Calculated properties

crystal; theory; remark; Si-I bond length in the transition state (breaking bond) [Å]; I···H distance in the TS geometry (bond making) [Å]; imaginary frequency of the transition state (magnitude, rigid slab) [1/cm]; net charge on the adsorbate at the saddle point (Bader partitioning) [e]; change in forward activation energy on including zero-point energy [eV]
the reaction SiI* + H* → HI* + Si* on Co/Si-terminated CoSi(100); rev-vdW-DF2; the saddle is mainly another motion than the bond's breaking; 3.97; 1.66; 64; 0.22; -0.03